Rh5Ti2Hf (Pbam); DFT (r2SCAN); volume: 15.0 Å³/atom
Bi2AuY (I4/mmm); r²SCAN+rVV10; field gradient Vzz (Y): -0.55 ×10²¹ V/m²; field gradient's asymmetry (Y): 0.00